Simulation summary

## tetragonal cerium nickel silicide CeNi2Si2 (100) surface (space group I4/mmm, No. 139), 4.0 Å film
GGA-PBEsol results
DOS within ~0.2 eV of EF: 1.830 states/eV per atom

## orthorhombic strontium palladium phosphide Sr3PdP4 (100) surface (space group Immm, No. 71), 11.5 Å film
HISS results
DOS within ~0.2 eV of EF: 0.442 states/eV per atom

## tetragonal Cu-Zn-Al compound Cu4Zn4Al (110) surface (space group I4/mmm, No. 139), 11.0 Å film
DFT-LDA results
remark: doubtful
DOS within ~0.2 eV of EF: 0.265 states/eV per atom

## rhombohedral scandium nitride Sc2N (space group R-3m, No. 166)
r²SCAN results
DOS within ~0.2 eV of EF: 0.765 states/eV per atom